{"compound": "Ba6AsS2I3", "space_group": "C2/m", "method": "r²SCAN+rVV10", "Ba 5p orbital occupancy per atom": 6.0, "occupied Ba 5p band centre relative to E_F [eV]": -14.78, "As 4s orbital occupancy per atom": 1.8, "occupied As 4s band centre relative to E_F [eV]": -10.16, "As 4p orbital occupancy per atom": 5.0, "occupied As 4p band centre relative to E_F [eV]": -2.25}
{"compound": "monoclinic Ba2Ta6O15(SeO3)2", "space_group": "C2/m", "method": "DFT-r2SCAN", "stiffness coefficient c46 [GPa]": 16.0}